r2SCAN meta-GGA run on L12 Pt3V, tungsten-on-platinum substitution (W_{Pt}), site fraction 1/24 finished: density of states within about 0.4 eV of the Fermi level = 0.891 states/eV per atom, spin polarisation near the Fermi level = 51.54 %, largest spin moment on one atom = 1.846 μB
HSE06 hybrid DFT run on monoclinic W3Ta4(010) slab in Cm, 4.8 Å thick film (remark: doubtful: it includes the strain energy of another functional's geometry) finished: surface energy = 3.54 J/m²
r2SCAN meta-GGA run on TaMnB4 in P6/mmm, neutral B vacancy, 48-atom cell (remark: doubtful) finished: net spin moment of the cell = 1.187 μB
rev-vdW-DF2 run on rhombohedral Cu4BaAs2 in R-3m, sulfur-on-arsenic substitution (S_{As}), site fraction 1/8 finished: density of states within about 0.4 eV of the Fermi level = 0.278 states/eV per atom
HSE06 hybrid DFT run on orthorhombic AlPtCa in Pnma finished: density of states within about 0.4 eV of the Fermi level = 0.409 states/eV per atom
DFT (PBEsol) run on LaIrIn2 in Cmcm, (010) surface, 15.3 Å film finished: work function = 3.19 eV
r2SCAN meta-GGA run on Sn2GeSi2 in P1, As substituting for Si (site 2 of 4), 1 in 12 finished: theoretical widest gap near the Fermi level = 0.361 eV, theoretical gap between filled and empty levels = 0.000 eV
SevenNet-l3i5 (machine-learned potential) run on Co4Pd3Ni3 in P3m1 finished: formation energy = 0.07 eV per atom
LDA+SOC run on UNi2In in Fm-3m, (110) surface, 4.5 Å film (remark: doubtful: the run may have ended in a false, metastable or unconverged electronic or spin state) finished: density of states within about 0.2 eV of the Fermi level = 2.688 states/eV per atom, largest spin moment on one atom = 0.002 μB
HSE06 hybrid DFT run on tetragonal Fe4MnHf5(110) slab in P4/mmm, 4.4 Å thick film finished: density of states within about 0.2 eV of the Fermi level = 0.528 states/eV per atom, spin polarisation near the Fermi level = -22.70 %, largest spin moment on one atom = 3.653 μB
DFT (PBEsol) run on monoclinic WMoZrO8 in Cm finished: bulk modulus = 21 GPa
WC run on rhombohedral Sn2Co3S2 in R-3m, neutral sulfur-site vacancy (V_{S}), 28-atom cell, chemical potentials of the pure elements (remark: doubtful: it includes the strain energy of another functional's geometry) finished: formation energy = 3.07 eV
mBEEF run on monoclinic HfCrCN in Cm, neutral carbon-site vacancy (V_{C}), 32-atom cell, chemical potentials of the pure elements (remark: doubtful: it includes the strain energy of another functional's geometry) finished: formation energy = 1.58 eV
HISS run on tetragonal Al4Mo(100) slab in I4/m, 9.8 Å thick film finished: work function = 4.71 eV
TM run on rhombohedral ordered Ba0.5Ca0.5Te in R-3m finished: hole mass (harmonic mean over directions) = 0.377 m_e
SevenNet-0 (machine-learned potential) run on orthorhombic SnMgRbCs in Amm2, neutral magnesium-site vacancy (V_{Mg}), 32-atom cell, chemical potentials of the pure elements finished: formation energy = 0.77 eV
DFT (PBEsol) run on AgTl2VCl6, (10-10) film, about 12 Å thick (on the ordered crystal's own axes), with I for the outermost Cl finished: density of states within about 0.2 eV of the Fermi level = 0.683 states/eV per atom, spin polarisation near the Fermi level = 100 %, largest spin moment on one atom = 1.793 μB
PET-MAD-S 1.6 (machine-learned potential) run on Hf2MoPd in Fm-3m, (110) surface, 11.5 Å film finished: surface energy = 2.43 J/m²
HSE06 hybrid DFT run on monoclinic ordered In0.4Ga0.6P0.8As0.2(010) slab in Cm, 4.0 Å thick film finished: electron affinity = 3.39 eV
MS1 run on monoclinic H3CuZnO3Cl in P21/m finished: largest spin moment on one atom = 0.703 μB
SG4 run on CaCu2O3 in Pmmn, (100) surface, 4.1 Å film finished: ionization potential = 4.57 eV
DFT-LDA run on monoclinic TiGeO4 in P2/c, antimony-on-titanium substitution (Sb_{Ti}), site fraction 1/4 (remark: doubtful) finished: net spin moment of the cell = 0.000 μB, largest spin moment on one atom = 0.000 μB
DFT (PBEsol) run on Ga2Pd4LaCa, slab model of the (11-20) surface, about 9 Å thick, with strontium in place of the outermost calcium finished: density of states within about 0.2 eV of the Fermi level = 0.577 states/eV per atom
DFT (PBEsol) run on GdPdSb2 in P4/nmm finished: net magnetic moment = 1.73 μB per atom